BiIn2SbTe6, atomically thin sheet, -1% uniaxial strain along a shortest lattice vector; PBE; in-plane transverse strain 0.341 %
As2Te3, sheet, -0.75% uniaxial strain along a shortest lattice vector; PBEsol; in-plane transverse strain 0.451 %
NbW3S8, atomically thin sheet, +1.2% uniaxial strain along a shortest lattice vector; PBEsol; in-plane transverse strain -0.286 %
SnGeSSe, sheet, -1% uniaxial strain along a shortest lattice vector; PBEsol; in-plane transverse strain 0.781 %
TaSnS4, atomically thin sheet, -0.75% uniaxial strain in its plane, at right angles to a shortest lattice vector; PBEsol; in-plane transverse strain 0.167 %